Simulation summary

* Ag7Ge (#225), (001) plane strained biaxially by +1%: SOGGA calculated E_gap 0.00 eV
* WCl6 (R-3), at 3 GPa: HSE06+D3 calculated E_gap 2.46 eV